Calculated properties

1. dried a-SiO2 slab with a free OH coverage of 1.4 nm⁻² and strained Si exposed at the surface, C atom (bonded to 3 H and O; one of 4 alike) of intact adsorbed Hf(OMe)4, coverage 0.69 × 10¹⁴ cm⁻²: r2SCAN ΔSCF on r2SCAN+rVV10 geometries (remark: not checked against measurements; one small patch, and a learned potential made the glass; the surface is metastable, as it has a lower form; at best metastable, as a reacted form is lower) Eb(C 1s) − Eb(1s of C bonded to 3 H and O in gaseous Hf(OMe)4) 0.80 eV, initial-state part of the C 1s shift (relative to C bonded to 3 H and O in gaseous Hf(OMe)4) 1.38 eV, final-state (screening) part of the C 1s shift (relative to C bonded to 3 H and O in gaseous Hf(OMe)4) -0.58 eV
2. monoclinic HfO2(-111) hydroxylated to 2.3 bridged and 2.3 terminal OH groups/nm², C atom (in C4H11HfN2; bonded to 3 H and N; one of 3 alike) of the adsorbed product of the step O-Hf(NMe2)3* → O-Hf(NMe2)(NMeCH2)* + HNMe2 (earlier: Hf(NMe2)4 binds at O-H and loses NMe2 as HNMe2), coverage 0.76 × 10¹⁴ cm⁻²: PBEsol ΔSCF on r2SCAN+rVV10 geometries (remark: not checked against measurements; the product may have lower forms) core-level shift (CLS) of C 1s referenced to the C atom with 3 H and one N as nearest neighbors in an isolated Hf(NMe2)4 molecule -0.46 eV